Computed values

We ran PBEsol on LaAuSb (space group P63mc) and found that its compression modulus is 76 GPa. When Ag2InBS4 (space group I-4) ((001) plane strained biaxially by +1%) is calculated with r2SCAN, the lowest ω_opt(Γ) (< 0 if imaginary) is 27.31 cm-1, the one-third of the trace of the high-frequency dielectric tensor is 6.802 and the polarization-averaged long-wavelength refractive index is 2.608. We ran HSE06 on CsScS2 (space group P63/mmc) (-4.5% uniaxial strain along [1-100]) and found that its atomic volume is 25.2 Å^3/atom. We ran PBEsol on MgLu3Y2 (space group P4/mmm) and found that its compression modulus is 44 GPa. We ran PET-OMat-S (machine-learned potential) on GaBr2I (space group P63/mmc) (-0.5% biaxial strain in the (11-20) plane) and found that its atomic volume is 42.6 Å^3/atom. When GaAl3P2Sb2 (space group P-4m2) is calculated with HSE06, the calculated band gap is 1.44 eV. When RbGeH3 (space group R3m) (on the lattice of CsGeH3) is calculated with HSE06, the calculated minimum direct band gap is 2.764 eV. When FeO2 (space group P42/mnm) is calculated with LDA (remark: not the ground state; doubtful), the density of states within about 0.4 eV of the Fermi energy is 0.892 states/eV per atom.